Simulation summary

| crystal | symmetry | case | method | result |
|---|---|---|---|---|
| Ti2SbTe2 | R-3m | sheet, 2 layers | LDA | density of states within about 0.2 eV of the Fermi energy 0.631 states/eV per atom |
| Al$_3$PtCo$_2$ | - | film with its surfaces parallel to the (110) planes, ~8 Å thick, indexed on the ordered crystal's axes, outermost Al replaced by Ru | PBEsol | density of states within about 0.2 eV of the Fermi energy 1.011 states/eV per atom; DOS spin polarization near E$_F$ -19.37 %; largest atomic spin magnetic moment 1.505 μ_B |
| (110) Al$_3$Rh$_2$Ir surface | P4/mmm, no. 123 | 8.4 Å slab | HSE12 | density of states within about 0.2 eV of the Fermi energy 0.264 states/eV per atom |
| MoFe4 | I4/m | - | PBEsol | density of states within about 0.2 eV of the Fermi energy 0.731 states/eV per atom; DOS spin polarization near E$_F$ 9.03 %; Hill shear modulus 97.83 GPa; VRH Young's modulus 257.2 GPa; C$_{11}$ 351.5 GPa; C$_{12}$ 146.9 GPa |